Crystal  Space group  Functional  Result
Ba2BiIrO6  P-1  r2SCAN meta-GGA  occupation n_5d per Ir atom 6.3; normalized first moment of the occupied Ir 5d projected density of states about the VBM -4.38 eV; occupation n_2p per O atom 5.0; normalized first moment of the occupied O 2p projected density of states about the VBM -3.46 eV
Fr2NpCl6  P-3m1  r2SCAN+rVV10 shifted to the HSE06 gap  long-wavelength refractive index 1.74; high-frequency relative permittivity 3.04; optical constant n at 589 nm 1.77; long-wavelength birefringence 0.018; birefringence Δn at 589 nm 0.019; V_d 40
TlFe3(CO3)4  C2, #5  r2SCAN+U  effective mass of electrons along the crystallographic b axis 3.6 m_0; electron effective mass along the a axis 8.6 m_0
AlCr2VS6  R3  HSE06 hybrid DFT  computed direct band gap 1.77 eV
ScMnRh2  Fm-3m, #225  r2SCAN meta-GGA  mean Sc Bader volume 9.5 Å3; mean Mn Bader volume 11.7 Å3; mean Rh Bader volume 19.8 Å3
C2H5N2Cl  Cmc21, #36  r2SCAN+rVV10  effective mass of electrons along the crystallographic b axis 1.5 m_0; electron effective mass along c 5.3 m_0; electron effective mass along the a axis 5.5 m_0
MoPd2Si3  Pmc21, #26  r2SCAN meta-GGA  occupation n_4d per Mo atom 5.7; barycentre of the filled part of the Mo 4d band referenced to the Fermi energy -2.94 eV; occupation n_4d per Pd atom 9.2; barycentre of the filled part of the Pd 4d band referenced to the Fermi energy -4.34 eV; occupation n_3p per Si atom 2.7; barycentre of the filled part of the Si 3p band referenced to the Fermi energy -4.12 eV
La4Pd12Ge  Im-3m, #229  r2SCAN meta-GGA  formation energy -0.86 eV atom⁻¹